## BiGaTeO6 in P-31c
r2SCAN+rVV10 results
density: 7.28 g/cm³
energy above competing phases: -6 meV/atom
cohesive energy: 4.35 eV/atom